GGA-PBEsol run on α-cristobalite SiO2(101) with 4.9 single silanols per nm², band of the O-H stretch of OH bonded to Si (one mode per cell) at the reacting site after the step O-SiMe3* + BCl3 → O-BCl2* + SiMe3Cl (earlier: SiMe3(NMe2) binds at O-H and loses NMe2 as HNMe2), 1.6 nm² cell (remark: not checked against measurements; the product may have lower forms) finished: out-of-plane IR intensity per cell = 9.3 km/mol
rev-vdW-DF2 run on hydroxylated monoclinic HfO2(-111), with 2.3 terminal OH and 2.3 bridging OH per nm², band of the antisymmetric Hf-O stretch of O bonded to three Hf and Ru (one mode per cell) at the reacting site after the step O-H* + Ru(EtCp)(dmpd) → O-Ru(EtCp)* + Hdmpd (dmpd = 2,4-dimethylpentadienyl), 1.3 nm² cell (remark: not checked against measurements; the product may have lower forms; less sure, as it couples to atoms that were held) finished: out-of-plane IR intensity per cell = 5.5 km/mol
GGA-PBEsol run on hydroxylated α-Al2O3(0001) (15.3 bridging OH/nm²), band of the O-H stretch of weakly hydrogen-bonded OH bonded to two Al (the higher in wavenumber of 2 such; one mode per cell) at the reacting site before the step O-H* + O-SiMe2(NMe2)* → (O)2SiMe2* + HNMe2 (earlier: SiMe2(NMe2)2 binds at O-H and loses NMe2 as HNMe2), 1.4 nm² surface cell (remark: not checked against measurements; rough, from few k-points) finished: in-plane IR intensity per cell (x + y) = 15 km/mol
rev-vdW-DF2 run on bare Mo(110) surface, band of the antisymmetric W-F stretch of F bonded to Mo and W (the lower in wavenumber of 2 such; one mode per cell) at the reacting site before the step WF4* → WF3* + F* (earlier: WF6 dissociates at its bond to F, then the fragment gives F to the face), 1.1 nm² surface cell (remark: not checked against measurements) finished: out-of-plane IR intensity per cell = 0.6 km/mol
rev-vdW-DF2 run on H-terminated Si(111) (one H per surface Si atom), band of the bend of SiH bonded to three Si (6 modes per cell) at the reacting site after the step Si-H* + MoO2Cl2 → Si-MoO2Cl* + HCl, 1.2 nm² surface cell (remark: not checked against measurements; the product may have lower forms) finished: out-of-plane IR intensity per cell = 0.2 km/mol
r2SCAN+rVV10 run on InGaZnO4 (amorphous, surface OH: 6.9 nm⁻²), band of the O-H stretch of OH bonded to Ga (one mode per cell) at the reacting site before the step O-H* + O-SiMe2(NMe2)* → (O)2SiMe2* + HNMe2 (earlier: SiMe2(NMe2)2 binds at O-H and loses NMe2 as HNMe2), 1.2 nm² surface cell (remark: not checked against measurements; one small patch, and a learned potential made the glass) finished: out-of-plane IR intensity per cell = 1.4 km/mol
rev-vdW-DF2 run on clean germanium (100) surface with p(2×2) dimer buckling, band of the rock of CH3 bonded to N (the highest in wavenumber of 4 such; one mode per cell) at the reacting site after the step SiMe3(NMe2) → SiMe3* + NMe2*, 1.3 nm² surface cell (remark: not checked against measurements; the product may have lower forms) finished: out-of-plane IR intensity per cell = 0.3 km/mol
r2SCAN+rVV10 run on NH2/NH-terminated β-Si3N4(0001) (6.0 NH2 nm⁻², 6.0 NH nm⁻²), band of the symmetric Si-N stretch of NH bonded to two Si (mixed with the motion of the slab's own bonds; bend of SiH bonded to two Cl and N; one mode per cell) at the reacting site after the step N-H* + SiHCl3 → N-SiHCl2* + HCl, 1.5 nm² surface cell (remark: not checked against measurements; the product may have lower forms; less sure, as it couples to atoms that were held) finished: out-of-plane IR intensity per cell = 0.2 km/mol
GGA-PBEsol run on bare Ir(111) surface, band of the Ir-C stretch of CH3 bonded to Ir (one mode per cell) at the reacting site after the step GaMe3 → GaMe2* + Me*, 1.0 nm² surface cell (remark: not checked against measurements; the product may have lower forms) finished: out-of-plane IR intensity per cell = 0.0 km/mol
rev-vdW-DF2 run on hydroxylated hexagonal La2O3(0001) surface with 10.0 OH/nm², band of the O-H stretch of weakly hydrogen-bonded OH bonded to three La (one mode per cell) at the reacting site after the step O-H* + O-HfCl3* → (O)2HfCl2* + HCl (earlier: HfCl4 binds at O-H and loses Cl as HCl), 1.2 nm² surface cell (remark: not checked against measurements; one of several forms of this termination; the product may have lower forms) finished: out-of-plane IR intensity per cell = 20 km/mol
rev-vdW-DF2 run on bare Ru(0001) surface, band of the antisymmetric C-H stretch of CH3 bonded to C (3 modes per cell) at the reacting site after the step AlMe2(OiPr) → AlMe(OiPr)* + Me*, 1.0 nm² surface cell (remark: not checked against measurements; the product may have lower forms) finished: out-of-plane IR intensity per cell = 1.9 km/mol